At the DFT (PBEsol) level, Mg₂SiGeAs₄ (I-4) (remark: doubtful) shows an ε∞ (isotropic average) of 11.24 and a directionally averaged long-wavelength refractive index of 3.352.
At the MACE-MPA-0 (machine-learned potential) level, Ru₆Ge₂Si (P-6) shows an enthalpy of formation of -0.1 eV/atom.
At the DFT-LDA level, Y₂RuSi (P4/mmm) (cell parameters taken from Y₂RuAl) shows a density of states within about 0.2 eV of the Fermi energy of 0.477 states/eV per atom and a mean magnitude of the group velocity on the Fermi surface of 5.408 10⁵ m/s.
According to WC, HfVGa (P4/nmm) has a density of states within about 0.2 eV of the Fermi energy of 0.862 states/eV per atom.
At the hybrid DFT (HSE06) level, MgLu₃O (Pm-3m) shows a νH of 0.212, a polycrystalline longitudinal sound velocity of 4.065 km/s, a transverse wave speed cT in a polycrystalline solid of 2.456 km/s and a Debye characteristic temperature from elastic data of 292.7 K.
According to PET-OMat-S+D3(BJ) (machine-learned potential), Zn₂SeTe (I-42d) (remark: without LO-TO splitting) has a highest Γ-point phonon frequency of 215 cm^-1.
According to SevenNet-0 (machine-learned potential), LiAs3O8 (C2/m) has a VRH shear modulus G of 30.54 GPa, a Hill-averaged Young's modulus of 74.55 GPa, a νH of 0.221, a polycrystalline longitudinal sound velocity of 4.671 km/s, a transverse wave speed cT in a polycrystalline solid of 2.797 km/s and a Debye characteristic temperature from elastic data of 394.4 K.
At the r2SCAN+SOC level, BeLi₂Br₄ (I-42m) shows an enthalpy of formation of -1.6 eV/atom.
At the DFT (r2SCAN) level, Al₂Se₂Te (I4₁md) (at a pressure of 4 GPa) shows a lowest q = 0 optical phonon frequency ν_opt (minus sign if imaginary) of 55.29 cm^-1, an average lattice thermal conductivity at 300 K of 4.130 W m⁻¹ K⁻¹, a lattice thermal conductivity perpendicular to the c axis at 300 K of 4.128 W m⁻¹ K⁻¹, a lattice thermal conductivity in the c direction at 300 K of 4.135 W m⁻¹ K⁻¹ and an average lattice thermal conductivity of the isotopically pure crystal at 300 K of 4.236 W m⁻¹ K⁻¹.
At the DFT (r2SCAN) level, Sr₂ZnCd₃Pb₂Si₂ (C2) shows a ρ of 6.826 g/cm3, an average distance from each atom to its closest neighbor of 2.820 Å, a unit cell dimension a of 6.414 Å, a b-axis length of 12.43 Å, a lattice parameter c of 6.398 Å and a β angle of the conventional unit cell of 90.25 deg.
According to DFT (PBEsol), TbTlSe₂ (R-3m) has a mean atomic volume of 28 Å³/atom.
At the DFT-LDA level, LaCu₄Pd (F-43m) shows a density of states within about 0.2 eV of the Fermi energy of 0.523 states/eV per atom.
According to PET-OMAD-S (machine-learned potential), Al₃GaO₆ (Cm) has a compression modulus of 179 GPa.
At the TPSS level, MgTiTa (P4/nmm) shows a density of states within about 0.2 eV of the Fermi energy of 0.932 states/eV per atom.
According to rVV10, TiZr₂S₃Se₃ (P3m1) (remark: doubtful: the gap is so narrow that the bands may be inverted) has an effective mass of electrons of 0.84 mₑ.
According to HISS+SOC, BaIrRhO₆ (P312) (+1% strain applied along the [0001] axis) (remark: doubtful) has a computed band gap of 0.4 eV.
At the hybrid DFT (HSE06) level, GaAl3P3Sb (Cm) shows a lowest q = 0 optical phonon frequency ν_opt (minus sign if imaginary) of 66.37 cm^-1.
According to vdW-DF-cx, Rb₂AuBr (Fm-3m) (remark: without LO-TO splitting) has a highest Γ-point phonon frequency of 90 cm^-1.
At the r2SCAN+SOC level, BaSnF₆ (R-3m) (+1% strain applied along the [11-20] axis) shows a mean atomic volume of 15 Å³/atom.
According to hybrid DFT (HSE06), In₅Ga₂P₅As₂ (R3m) has a lowest q = 0 optical phonon frequency ν_opt (minus sign if imaginary) of 31.83 cm^-1.
According to DFT (r2SCAN), TaCo₂As₂ (P-3m1) has a lowest q = 0 optical phonon frequency ν_opt (minus sign if imaginary) of 118.4 cm^-1.
According to hybrid DFT (HSE06), K₂SiCl₆ (Fm-3m) has an enthalpy of formation of -1.6 eV/atom.
According to DFT-LDA, ZrCdNAs (R-3m) has a density of states within about 0.2 eV of the Fermi energy of 0.194 states/eV per atom.
At the r2SCAN+rVV10 level, Cu3Sn (P63/mmc) (+1.5% shear strain between [1-100] and [11-20]) shows a strain energy of 0.153 meV atom⁻¹ and a stress in shear of 0.301 GPa.